Simulation summary

C4H9PO4Se (Pc) by evGW@r2SCAN -> calculated band gap 7.4 eV